DFT results

LiTaO₃ (No. 127) by PBE -> energy per atom referenced to the R3c structure 87.74 meV/atom